Computed values

Calculations on B on Ge's site next to Bi on Ge's site in diamond-cubic Ge (Fd-3m) (at the measured lattice, charge 0, atom: Ge with 3 Ge at 2.44 to 2.45 Å and 1 Bi at 2.70 Å, 2.7 Å from the defect) with HSE06 ΔSCF on r²SCAN geometries (remark: such values missed their lab check; one k-point can split like atoms by about 0.3 eV) yield a Ge 2p binding energy shift with respect to the pristine bulk of 0.12 eV.
Calculations on a hydrogen interstitial defect next to a hydrogen interstitial defect (H_i–H_i) in alpha-quartz GeO2 (charge 0, atom: Ge with 4 O at 1.74 to 1.75 Å, 3.4 Å from the defect) with HSE06 ΔSCF on r²SCAN geometries (remark: such values missed their lab check) yield a Ge 2p binding energy shift with respect to the pristine bulk of -0.04 eV.
Calculations on a Ge atom (bonded to 4 Si at 2.40 to 2.60 Å; 3.6 Å from the defect's centre; 0.9 Å into the Si0.5Ge0.5 from the interface) at a Si vacancy (charge -2; 3.5 Å into the Si0.5Ge0.5 from the interface) in a stack of coherent Si0.5Ge0.5/Si(001) heterostructure with Si0.5Ge0.5 strained to the substrate with PBEsol ΔSCF on HSE06 geometries (remark: atoms' shifts narrowly missed their lab check; one small model of the interface) yield a defect-induced shift in the Ge 2p binding energy of the same atom of -0.72 eV, an initial-state contribution to the Ge 2p core-level shift relative to the same atom without the defect of -0.63 eV and a final-state component of the Ge 2p CLS vs. the same atom in the defect-free cell of -0.09 eV.
Calculations on a Ge atom (bonded to 1 O at 1.78 Å and 3 Ge at 2.47 to 2.54 Å; 1.5 Å from the defect's centre; 1.2 Å into the Ge from the interface) at an O vacancy (charge 0; 0.1 Å into the amorphous GeO2 from the interface) in a stack of GeO2 on Ge(001) with HSE06 ΔSCF (remark: atoms' shifts narrowly missed their lab check; one small model of the interface) yield a defect-induced shift in the Ge 2p binding energy of the same atom of -0.20 eV.
With HSE06 ΔSCF on r²SCAN geometries, we obtain for germanium replacing silicon next to boron replacing carbon (GeSi–BC) in 4H-SiC (No. 186) (4H polytype, charge -1, on the C site with 4 Si at 1.89 Å and the Si site with 4 C at 1.89 to 1.90 Å, atom: Ge with 1 B at 1.95 Å and 3 C at 1.97 to 1.98 Å, part of the defect) (remark: such values missed their lab check) a Ge 2p XPS chemical shift vs. Ge on the Si site (q = 0) of -1.09 eV.